Simulation summary

PBE+D3(BJ) predicts that BaMg2P2 [P-3m1] (+2.4% biaxial strain in the (10-10) plane) has an energy difference ΔE with respect to the unstrained lattice of 9.433 meV/atom and an average in-plane stress (tensile positive) of 2.580 GPa. GGA-PBE predicts that Sc2GeSiO7 [Cm] (+0.8% biaxial strain in the (001) plane) (remark: doubtful: it includes the strain energy of another functional's geometry) has an energy difference ΔE with respect to the unstrained lattice of -2.324 meV/atom. PBE+D3(BJ) gives ceria (cerium dioxide) [Fm$\bar{3}$m] (+1% axial strain in the [110] direction) an energy difference ΔE with respect to the unstrained lattice of 0.643 meV/atom and a stress along the uniaxial loading direction (positive for tension) of 1.518 GPa. GGA-PBEsol gives monoclinic TaW$_3$Ag [Cm] (+2% axial strain in the [001] direction) an energy difference ΔE with respect to the unstrained lattice of 6.718 meV/atom and a stress along the uniaxial loading direction (positive for tension) of 6.443 GPa. PET-OMat-S (machine-learned potential) gives L12 scandium trialuminide (+0.75% isotropic strain within the (001) plane) an energy difference ΔE with respect to the unstrained lattice of 1.093 meV/atom and an average in-plane stress (tensile positive) of 1.333 GPa. PET-OMat-S (machine-learned potential) gives monoclinic SnSi$_3$C$_2$Ge$_2$ [Cm] (+1% axial strain in the [100] direction) an energy difference ΔE with respect to the unstrained lattice of 1.009 meV/atom and a stress along the uniaxial loading direction (positive for tension) of 1.949 GPa. GGA-PBEsol gives HgZnSSe [P3m1] (-2.4% biaxial strain in the (10-10) plane) an energy difference ΔE with respect to the unstrained lattice of 8.032 meV/atom and an average in-plane stress (tensile positive) of -2.222 GPa. PET-OMat-S (machine-learned potential) predicts that orthorhombic TaWN$_2$ [Pmm2] (under biaxial strain of +3% in the (010) plane, other dimensions fixed) has an energy difference ΔE with respect to the unstrained lattice of 46.46 meV/atom and an average in-plane stress (tensile positive) of 21.74 GPa. GGA-PBEsol predicts that rhombohedral MgZnO$_2$ [R$\bar{3}$m] (-4.5% isotropic strain within the (0001) plane) has an energy difference ΔE with respect to the unstrained lattice of 48.43 meV/atom and an average in-plane stress (tensile positive) of -19.03 GPa. r2SCAN meta-GGA gives MgZnHf2O6 [R3] (+1% biaxial strain in the (11-20) plane, other dimensions held) (remark: doubtful) an energy difference ΔE with respect to the unstrained lattice of 2.695 meV/atom. PET-MAD-S 1.6+D3(BJ) (machine-learned potential) predicts that tetragonal SrCaZrTiO$_6$ [I$\bar{4}$] (+2% strain along [100], no Poisson relaxation) has an energy difference ΔE with respect to the unstrained lattice of 4.048 meV/atom and a stress along the uniaxial loading direction (positive for tension) of 5.149 GPa. PET-MAD-S 1.6 (machine-learned potential) gives rutile-type zirconium dioxide [P4$_2$/mnm] (+2.4% isotropic strain within the (001) plane) an energy difference ΔE with respect to the unstrained lattice of 14.41 meV/atom and an average in-plane stress (tensile positive) of 7.302 GPa. MACE-MPA-0 (machine-learned potential) gives Hf2ZrTaO8 [Pmm2] (-1% biaxial strain in the (001) plane) an energy difference ΔE with respect to the unstrained lattice of 4.041 meV/atom and an average in-plane stress (tensile positive) of -5.814 GPa. PET-OMat-S (machine-learned potential) gives CdMnO2 [C2/m] (+1.6% uniaxial strain along [100], other dimensions held) (remark: doubtful) an energy difference ΔE with respect to the unstrained lattice of 1.952 meV/atom and a stress along the uniaxial loading direction (positive for tension) of 3.137 GPa. SevenNet-l3i5 (machine-learned potential) gives HgZnS2 [P3m1] (+1.5% uniaxial strain along [11-20]) an energy difference ΔE with respect to the unstrained lattice of 0.765 meV/atom and a stress along the uniaxial loading direction (positive for tension) of 0.694 GPa. GGA-PBE predicts that HfTiSi2C4 [P3m1] (+3% biaxial strain in the (0001) plane, other dimensions held) has an energy difference ΔE with respect to the unstrained lattice of 25.08 meV/atom and an average in-plane stress (tensile positive) of 10.45 GPa.